## C15 TmIr2, neutral missing thulium atom (V_Tm), Ir-rich environment, 24 atoms per supercell
r²SCAN results
remark: doubtful: the cells may be in different spin or electronic states, so their differences needn't come from the stated change
defect formation enthalpy ΔHf: -0.83 eV

## ScHfCoZn(110) [P4mm, no. 99], slab thickness = 9.0 Å
PBEsol+DMFT results
largest persistent d-electron local moment in the paramagnet: 0.323 μB
largest instantaneous d-shell moment m_inst: 1.492 μB
quasiparticle mass renormalisation: 1.166

## NbW3Mo8 [Cmmm, no. 65]
r2SCAN+SOC results
volume per atom: 15.9 A^3/atom

## Ir5Pt [P4/mmm], (110) surface, 7.7 Å film
N12 results
vacuum work function: 5.27 eV

## rubidium copper trichloride (RbCuCl3) [I4/mmm, no. 139]
MS-PBEl results
calculated energy of the lowest unoccupied state relative to the highest occupied state: 0.000 eV

## FePt2Zn [P4/mmm], (110) surface, 7.8 Å film
GGA-PBEsol results
electronic DOS in a window of about ±0.2 eV centered on the Fermi energy: 0.714 states/eV per atom
max. atomic spin moment ms: 3.137 μB

## ZnCdSe2 [Pmn21, no. 31]
r²SCAN results
enthalpy of formation: -0.73 eV atom⁻¹

## FePt3Ni4 [Immm], (010) surface, 9.4 Å film
GGA-PBEsol results
calculated band gap: 0.00 eV

## BaPtPdIn2 [P4/nmm, no. 129], neutral missing palladium atom (V_Pd), 30-atom simulation cell
HSE results
electronic DOS in a window of about ±0.4 eV centered on the Fermi energy: 0.479 states/eV per atom

## BaMgSnAs2(100) [Cmc21, no. 36], slab thickness = 9.1 Å
WC results
VBM depth below vacuum: 2.94 eV

## Mo2Co3RhCu2 [C222, no. 21]
SevenNet-l3i5 (machine-learned potential) results
transverse sound velocity vt of the polycrystalline aggregate: 2.460 km s⁻¹
θD^el: 356.2 K

## Zr2VSi2 [P4/mbm]
r²SCAN results
electronic DOS in a window of about ±0.2 eV centered on the Fermi energy: 0.519 states/eV per atom